According to DFT-LDA, a Bi_Sn center (site 2 of 2) in ordered Sn0.5Ge0.5O2 (Pmmm, orthorhombic) (1 in 6) (remark: doubtful: it includes the strain energy of another functional's geometry) has a substitution energy of 4.17 eV. At the r2SCAN meta-GGA level, a (110) slab of TlPS3 (Immm, orthorhombic) (15.4 Å film) shows a surface energy σ of 0.08 J/m2. According to r2SCAN+D3(BJ), a free-standing 2D crystal of Bi5SbS2Te7 (Cm, monoclinic) (2 layers) has an electron band mass of 0.18 m_0. At the DFT (PBEsol) level, a (110)-oriented film of PdCuZnAl (about 11 Å thick) shows an electronic density of states near the Fermi level (within about 0.2 eV) of 0.324 states/eV per atom. According to r2SCAN meta-GGA, a Pt_Co center in CoNi2Zn (I4/mmm, tetragonal) (1 in 8) has a substitution energy of -0.49 eV. According to HSE06 hybrid DFT, TiNi2Al (P6_3/mmc, hexagonal) has an electronic density of states near the Fermi level (within about 0.4 eV) of 0.494 states/eV per atom. At the HSE06 hybrid DFT level, ZrHf3TaCo (Imm2) (remark: doubtful: it includes the strain energy of another functional's geometry) shows a ΔH_f of -0.04 eV per atom. According to HISS, the (101) surface of V8Ru (I4/mmm) (8.4 Å film) has a calculated VBM–CBM gap of 0.00 eV.